Computed values

crystal	system	functional	remark	result
a shorted capacitor of polar (Pca21) Hf0.5Zr0.5O2 (001) between Mo(110) electrodes	8 cation planes thick, ordered alloy, bcc Mo strained to fit the film, abrupt single-domain model, polarization counted from cubic fluorite, polarized from bottom to top, with one added H atom between cation planes 3 and 4 from the bottom, one per 79 Å², neutral cell	r2SCAN+rVV10	not checked against measurements	formation energy of the added H, relative to H₂ at 0 K, uncorrected 1.22 eV; Bader electron transfer from the defect to the bottom electrode atoms 0.16; electrons transferred from defect to top-electrode atoms (Bader) 0.09; Bader charge of the added H 0.58 e
MFM capacitor at V = 0 (film: Pca21 Hf₀.₅Zr₀.₅O₂ (001), both electrodes: W (110))	8 cation planes thick, ordered alloy, bcc W strained to fit the film, abrupt single-domain model, polarization counted from cubic fluorite, polarized from bottom to top, with one added H atom in the top electrode, one per 79 Å², neutral cell	RPBE on r2SCAN+rVV10 geometries	not checked against measurements	formation energy of the added H, relative to H₂ at 0 K, uncorrected 0.71 eV